| Compound | System | Theory | Remark | Result |
|---|---|---|---|---|
| uncovered (110) face of molybdenum | band of the C-H stretch of CH bonded to two C and Mo (one mode per cell) at the reacting site before the step C5H5* + H* → CpH (earlier: CpH dissociates at a bond to H), supercell cross-section 1.1 nm² | PBEsol | not checked against measurements | IR intensity per cell with the field normal to the surface 0.0 km/mol |
| SrF2(111) | reaction Sr* + 2 F* + 2 Si(CH3)3(OCH3)(g) → Sr vacancy + Sr(OCH3)2(g) + 2 SiF(CH3)3(g) at a top Sr atom (originally bonded to 7 F), 1.29 nm² cell | RPBE//r2SCAN+rVV10 | r2SCAN+rVV10 missed its lab check on which materials etch | overall energy of reaction per atom etched 5.28 eV |